Calculated properties

Formula, Symmetry, Case, Theory, Calculated band gap [eV]
Ba5YC6, C2/m, -0.75% uniaxial strain along [010], optB88-vdW, 0.00